Simulation summary

orthorhombic K2Mn2O15Si4Zn4 (Imm2) by HSE06 -> largest site-resolved magnetic moment 4.03 μB, magnetisation μ_0M 0.00 T, FM stabilisation energy against the most favourable competing order -46 meV per magnetic atom